Calculated properties

crystal, space group, system, theory, remark, result
pristine NiAl(110), -, "surface Ni atom (bonded to H, 6 Al and 4 Ni; 0.1 Å below the adsorbate-free surface's top heavy atom) beside reacted GeH4 (split into GeH3 (on Ni) and H (on Ni)), coverage 1.08 per nm²", r²SCAN on r²SCAN+rVV10 geometries, other products may be lower, "ground-state q_Bader(Ni) -1.44 e; Bader atomic charge q(Ni) in the core-hole final state, hole charge counted -0.68 e"
orthorhombic NiSi, Pnma, "MnP-type structure, axes b < a < c", r2SCAN, -, Bader charge of Ni (on the site beside 6 Si and 4 Ni) -0.56 e; Bader charge of Si (on the site beside 6 Ni and 2 Si) 0.56 e